Calculated properties

ZnSiCl6 (P3)
functional: PBEsol+D3(BJ)
remark: doubtful: it includes the strain energy of another functional's geometry
energy relative to the R-3 ordering: 27.94 meV atom⁻¹